Calculated properties

formula  symmetry  system  functional  remark  result  experimental value
VZrHfSe6  P3m1  -  PBE+D3(BJ)  -  magnetic moment 0.21 μB per atom  -
Hf3NbC4  R-3m  S substituting for C (next to 6 Hf), 1 in 16  DFT-r2SCAN  -  a 3.278 Å; c-axis lattice parameter 32.07 Å; ⟨d⟩ from the doped site to its 6 NNs 2.467 Å; relative variation of the volume per atom 2.363 %  -
Al3CuHf2  R-3m  neutral Al monovacancy, vs. pure elements, 24 atoms/cell  DFT-PBE  -  energy of formation 2.60 eV  -
PtSeTe  P3m1  Sb substituting for Pt, 25% Sb  DFT-PBEsol  -  density of electronic states g(E) within roughly 0.4 eV on either side of the Fermi level 0.401 states/eV per atom  -
W3S4Se2  Cm  ultrathin sheet, 2-layer stack  rev-vdW-DF2  doubtful  electron band mass 0.66 m0  -
orthorhombic MoB(001) surface  -  slab thickness = 7.7 Å  DFT-PBEsol  -  density of electronic states g(E) within roughly 0.2 eV on either side of the Fermi level 0.683 states/eV per atom  -
ordered Sn0.5Ge0.5O2  P21/c  neutral O monovacancy (next to 1 Ge and 2 Sn), vs. pure elements, 24 atoms/cell  DFT-PBE  -  energy of formation 3.35 eV  -
ordered Ta0.5Nb0.5Sb(100) surface  Imm2  slab thickness = 3.7 Å  DFT (LDA)  -  average nearest-neighbor distance 2.719 Å; slab thickness between the outermost nuclei 4.994 Å; minimum nearest-neighbour distance 2.665 Å  -
NiPtSi2  Pmc21  Cu dopant on a Ni site, 1/8 substitution  DFT-PBE  -  density of electronic states g(E) within roughly 0.4 eV on either side of the Fermi level 0.275 states/eV per atom  -
W  Im-3m  neutral W vacancy, 32-atom cell, from the pure elements  DFT-PBEsol  -  energy of formation 3.55 eV  W (Im-3m): vacancy formation energy = 4 eV (positron annihilation)
ordered Mg0.75Cd0.25(10-11) surface  P63/mmc  slab thickness = 3.7 Å  DFT-PBEsol  -  average nearest-neighbor distance 2.962 Å; slab thickness between the outermost nuclei 3.150 Å; minimum nearest-neighbour distance 2.957 Å  -
ordered In0.5Ga0.5As  Amm2  -  rSCAN  -  calculated widest band gap in the vicinity of the Fermi level 0.291 eV; calculated energy gap between occupied and unoccupied states 0.291 eV  In0.5Ga0.5As (alloy, F-43m): band gap = 0.72 eV (polycrystal, 300 K, direct, n = 5e16 to 2.5e18 cm-3, photoconductivity)
Al2InP3  P3m1  neutral P monovacancy (next to 3 Al and 1 In), 24-atom supercell  DFT-PBE  doubtful: the moment doesn't fit the electron count, so bands are partly filled on this k-mesh  calculated energy gap between occupied and unoccupied states 0.000 eV  -
Mo3TiC2N2  P-3m1  -  DFT-r2SCAN  -  mean atomic volume 10.1 Å^3/atom  -
ordered Hf0.5Ti0.5Si2(110) surface  F222  slab thickness = 4.2 Å  DFT-PBE  doubtful: it includes the strain energy of another functional's geometry  surface energy 1.90 J/m2  -
CoCuGe2  Pmn21  (100) surface, 8.7 Å film  DFT-PBEsol  -  electron work function 4.66 eV  -